compound, case, theory, remark, "segregation energy for the energetically preferred site, interstitial solute in bulk CoSi as reference (negative = stable segregation) [eV]"
interstitial F at the coincidence interface of B20 CoSi(001) with bcc Ta(110), "1 solute per 1.15 nm², 6:15 surface unit cell match, twist angle 1°, Ta strain 2.7% and -3.2%", r²SCAN, "not checked against measurements; an idealized interface, with no sites tried inside the Ta; r2SCAN probably overstates its magnetism; may not be fully relaxed; the host has moments that may be an artifact; the interface was relaxed in a higher electronic state", -4.80